| Compound | Symmetry | Case | Functional | Remark | Result |
|---|---|---|---|---|---|
| TiSiC2 | P6_3mc | -2% biaxial strain in the (0001) plane | PET-MAD-S 1.6 (machine-learned potential) | - | energy relative to the unstrained cell 10.41 meV/atom; mean in-plane stress, positive in tension -7.127 GPa |
| rock-salt strontium sulphide | Fm-3m | +2% uniaxial strain along [001] | PET-MAD-S 1.6 (machine-learned potential) | - | energy relative to the unstrained cell 3.608 meV/atom; uniaxial stress, positive in tension 2.000 GPa |
| silicon dioxide (SiO2) | P2_12_12_1 | +1.5% biaxial strain in the (100) plane, other dimensions held | Vashishta (force field) | - | energy relative to the unstrained cell 1.390 meV/atom; mean in-plane stress, positive in tension 1.079 GPa |
| ordered Ge0.2Si0.8 | Cm | +1% biaxial strain in the (100) plane | GGA-PBE | - | energy relative to the unstrained cell 2.415 meV/atom; mean in-plane stress, positive in tension 1.821 GPa |
| ordered Hf0.5Zr0.5SiO4 | I-4m2 | -0.8% biaxial strain in the (001) plane | PET-MAD-S 1.6 (machine-learned potential) | - | energy relative to the unstrained cell 1.809 meV/atom; mean in-plane stress, positive in tension -3.401 GPa |
| titania (TiO2) | P3_221 | +0.8% biaxial strain in the (0001) plane | Buckingham (force field) | - | energy relative to the unstrained cell 0.313 meV/atom; mean in-plane stress, positive in tension 0.287 GPa |
| GaAlO3 | Cm | +2.25% biaxial strain in the (001) plane, other dimensions held | GGA-PBE | doubtful: it includes the strain energy of another functional's geometry | energy relative to the unstrained cell -2.704 meV/atom |
| WReO6 | P4/mmm | +1.5% biaxial strain in the (110) plane | GGA-PBE | doubtful | energy relative to the unstrained cell 7.696 meV/atom |
| ordered Ge0.375Si0.625 | Amm2 | -2% biaxial strain in the (100) plane | GFN1-xTB (tight binding) | - | energy relative to the unstrained cell 8.898 meV/atom; mean in-plane stress, positive in tension -3.132 GPa |
| zincblende magnesium sulphide | - | +1.5% uniaxial strain along [111], other dimensions held | SevenNet-0+D3(BJ) (machine-learned potential) | - | energy relative to the unstrained cell 1.547 meV/atom; uniaxial stress, positive in tension 1.488 GPa |
| Na2TaNbO6 | P4/mmm | -3% biaxial strain in the (001) plane | GGA-PBE | - | energy relative to the unstrained cell 37.14 meV/atom; mean in-plane stress, positive in tension -16.71 GPa |
| BiSbSTe2 | Cm | -0.8% biaxial strain in the (100) plane | PET-OMat-S+D3(BJ) (machine-learned potential) | - | energy relative to the unstrained cell 0.666 meV/atom; mean in-plane stress, positive in tension -0.435 GPa |
| CoZn5O6 | P3m1 | -1% biaxial strain in the (0001) plane | rigid-ion Morse (force field) | - | energy relative to the unstrained cell 1.384 meV/atom; mean in-plane stress, positive in tension -1.934 GPa |
| Li3Cd | Fm-3m | +1.5% uniaxial strain along [111], other dimensions held | GGA-PBEsol | - | energy relative to the unstrained cell 0.313 meV/atom; uniaxial stress, positive in tension 0.651 GPa |
| ordered InGa0.5Al0.5O3 | P-6m2 | -1.6% uniaxial strain along [0001] | GGA-PBE | - | energy relative to the unstrained cell 1.952 meV/atom; uniaxial stress, positive in tension -3.179 GPa |
| γ-silicon nitride | - | -0.75% biaxial strain in the (001) plane | GGA-PBEsol | - | energy relative to the unstrained cell 1.757 meV/atom; mean in-plane stress, positive in tension -4.555 GPa |